DFT results

Hf2TiIr9 (space group P-3m1) | rSCAN (remark: doubtful: it includes the strain energy of another functional's geometry) | formation energy referenced to the Pm-3m phases of TiIr3 and HfIr3 8.545 meV atom⁻¹